First-principles data

BaIrIn3 [Pnma]
functional: DFT (r2SCAN)
zz component of the Ir electric-field-gradient tensor in its principal axis system: -2.02 ×10²¹ V/m²
asymmetry parameter η of the Ir EFG tensor: 0.73